First-principles data

Calculations on triclinic C10H8Cl2N2OSV (P-1) with r²SCAN+rVV10 yield a closest H–C contact distance of 1.08 Å, a closest N–C contact distance of 1.34 Å, a closest V–O contact distance of 1.58 Å, a closest C–S contact distance of 1.78 Å and a closest V–Cl contact distance of 2.31 Å.

Calculations on rhombohedral Ag2 Cl6 Mg1 Sr1 (R3) with r²SCAN+rVV10 shifted to the HSE06 gap yield a n_⊥c (λ = 589 nm) of 1.82 and a refractive index at 589 nm for light polarized along c of 1.81.

Calculations on rhombohedral Sc1 Se2 Tl1 (R-3m) with r²SCAN+rVV10 yield a C11 of 90.9 GPa, a C12 of 26.0 GPa, a C13 of 32.6 GPa, a C33 of 93.7 GPa, a C44 of 32.4 GPa and a C14 of 12.4 GPa.

Calculations on rhombohedral Ba1 Mo2 O12 P3 (R-3c) with r²SCAN+U yield a plasma energy ħω_p of 0.41 eV, a √⟨v_F²⟩ of 0.87 ×10⁵ m/s, a product of resistivity and mean free path of 267 ×10⁻¹⁶ Ω m², a lowest free-carrier plasma energy of 0.36 eV, a plasma frequency along the direction where it is highest of 0.50 eV and a product of bulk resistivity and mean free path (ρ_0λ) along the optimal axis of 198 ×10⁻¹⁶ Ω m².

Calculations on rhombohedral Ce1 Cs2 Np3 O12 (R-3m) with r2SCAN yield a formation enthalpy of -3.02 eV/atom.

With r2SCAN, we obtain for tetragonal La1 Mn1 Si1 (P4/nmm) an average Bader volume of La of 26.4 Å³, an average Bader volume of Mn of 14.1 Å³ and an average Bader volume of Si of 26.0 Å³.

Calculations on CrCoP2 (Pmn21) with r2SCAN yield a shear modulus G of 105 GPa, a modulus of elasticity in tension of 257 GPa, a Poisson's ratio of 0.22, a crystallographic density D_x of 5.81 g/cm^3, an incompressibility K of 151 GPa and a universal anisotropy index (5G_V/G_R + K_V/K_R − 6) of 0.20.

With r²SCAN + spin-orbit coupling, we obtain for orthorhombic ordered BaTe0.75Se0.25 (Pmmm) a valence-band spin splitting Δ_v of 0.00 meV, a spin-splitting coefficient α_VB of 0.00 eV Å, a spin splitting Δ_CB of 0.00 meV and a spin-splitting coefficient α_CB of 0.00 eV Å.

Calculations on tetragonal Ga8 Mn1 Zr2 (P4/mmm) with r2SCAN yield a 4p-projected electron count per Ga site in the occupied bands of 2.0 and a gallium 4p band centre (filled states only, Fermi level at zero) of -4.06 eV.

Calculations on orthorhombic Ba2 Mg3 Zn4 (Cmce) with r2SCAN yield a formation enthalpy of -0.08 eV/atom.

Calculations on hexagonal Am1 Zn5 (P6/mmm) with r2SCAN yield a computed energy gap of 0.00 eV.

With r2SCAN, we obtain for orthorhombic ordered Mg0.5Zn0.5 (Pmma) a volume per atom of 17.3 Å³ per atom.